With DFT-PBEsol, we obtain for orthorhombic LaCd (Cmcm, No. 63) a N(E) within ~0.2 eV of EF of 1.001 states/eV per atom, an average electron speed at the Fermi level of 3.425 10⁵ m/s, a G_Hill of 16.69 GPa, a Hill-averaged Young's modulus of 43.85 GPa, an unscreened plasma energy averaged over polarisation directions of 4.068 eV and a (ρλ)_avg over directions of 14.08 10⁻¹⁶ Ω m².
Calculations on orthorhombic Zr3TaNi2 (Fmm2, No. 42) with mBEEF yield a N(E) within ~0.2 eV of EF of 0.913 states/eV per atom.
With r2SCAN+rVV10, we obtain for cubic ScMoV4 (F-43m, No. 216) a N(E) within ~0.2 eV of EF of 1.907 states/eV per atom.
Calculations on rhombohedral SrIrZn2 (R3m, No. 160) (-3% equibiaxial strain in (0001)) with DFT (LDA) yield a N(E) within ~0.2 eV of EF of 0.434 states/eV per atom and an average electron speed at the Fermi level of 4.150 10⁵ m/s.
Calculations on orthorhombic Y2RuNiZn (Imm2, No. 44) (-2% equibiaxial strain in (001)) with rev-vdW-DF2 yield a N(E) within ~0.2 eV of EF of 0.614 states/eV per atom.
With DFT-PBEsol, we obtain for ScCu2In (Fm-3m) (on the lattice of GdCu2In) a N(E) within ~0.2 eV of EF of 0.416 states/eV per atom and an average electron speed at the Fermi level of 5.776 10⁵ m/s.
With DFT-PBEsol, we obtain for orthorhombic MoW3 (Immm, No. 71) (+1% equibiaxial strain in (010)) a N(E) within ~0.2 eV of EF of 0.492 states/eV per atom, an average electron speed at the Fermi level of 7.244 10⁵ m/s, a ΔE vs. the undeformed cell of 5.063 meV atom⁻¹ and a ⟨σ∥⟩ (tension positive) of 5.147 GPa.
Calculations on tetragonal AuCu5Sn2 (I4/mmm, No. 139) (at the lattice parameters of AuCu5Ga2) with r2SCAN+SOC yield a N(E) within ~0.2 eV of EF of 0.248 states/eV per atom.
With DFT (LDA), we obtain for hexagonal Hf2OS (P6_3/mmc, No. 194) a N(E) within ~0.2 eV of EF of 0.347 states/eV per atom.
Calculations on orthorhombic MgCuAl (Imma, No. 74) (pressurized to 10 GPa) with optB88-vdW yield a N(E) within ~0.2 eV of EF of 0.214 states/eV per atom.
Calculations on tetragonal Y2SnAlC (P4/mmm, No. 123) with TPSS yield a N(E) within ~0.2 eV of EF of 0.504 states/eV per atom.
Calculations on orthorhombic CaAg3Ga2 (Cmmm, No. 65) (+1% equibiaxial strain in (001)) with DFT (r2SCAN) yield a N(E) within ~0.2 eV of EF of 0.333 states/eV per atom, a ΔE vs. the undeformed cell of 1.556 meV atom⁻¹ and a ⟨σ∥⟩ (tension positive) of 1.241 GPa.
Calculations on tetragonal BaCu2P2 (I4/mmm, No. 139) with AM05 yield a N(E) within ~0.2 eV of EF of 0.479 states/eV per atom.
Calculations on orthorhombic Mg3RhGa2 (Immm, No. 71) (uniaxial strain ε = -2% along [100]) with hybrid DFT (HSE06) (remark: doubtful: it relaxed to a cell whose proportions differ from the given one's by over 8%) yield a N(E) within ~0.2 eV of EF of 0.336 states/eV per atom, a ΔE vs. the undeformed cell of 2.137 meV atom⁻¹ and an axial stress under uniaxial loading (tensile positive) of -2.114 GPa.
Calculations on LaLuNiCu (Amm2) with hybrid DFT (HSE06) yield a N(E) within ~0.2 eV of EF of 0.624 states/eV per atom and an average electron speed at the Fermi level of 4.229 10⁵ m/s.
Calculations on hexagonal CaNi3Zn2 (P6/mmm, No. 191) with DFT (r2SCAN) yield a N(E) within ~0.2 eV of EF of 0.541 states/eV per atom, an unscreened plasma energy averaged over polarisation directions of 4.834 eV, an unscreened plasma energy in the basal plane of 3.295 eV, an intraband plasma frequency ωp (E ∥ c) of 6.955 eV, a (ρλ)_avg over directions of 11.31 10⁻¹⁶ Ω m² and a resistivity–mean free path product in the basal plane of 17.21 10⁻¹⁶ Ω m².